[PBEsol] WMoS4, sheet: ionization potential = 5.85 eV
[WC] GaIn₂Se₃, 2D sheet, uniaxial strain of +1% parallel to the shortest primitive vector: ionization potential = 5.63 eV
[PBE0@PBE] GaTe, sheet, -1% biaxial strain in its plane: ionization potential = 5.54 eV
[HSE06] CoNbS4, sheet (remark: doubtful: the step to a band edge, which was taken from another method's bands, may not hold here): ionization potential = 6.07 eV
[PBEsol] In₂SSe, 2D sheet, +2.4% in-plane biaxial strain (remark: doubtful): ionization potential = 6.14 eV
[r²SCAN] GaInS₂, 2D sheet (remark: doubtful): ionization potential = 6.77 eV
[PW91] W3S4Se2, sheet (remark: doubtful): ionization potential = 5.27 eV
[PBE+D3] BiTeCl, sheet, -0.8% uniaxial strain along a shortest lattice vector (remark: doubtful): ionization potential = 5.97 eV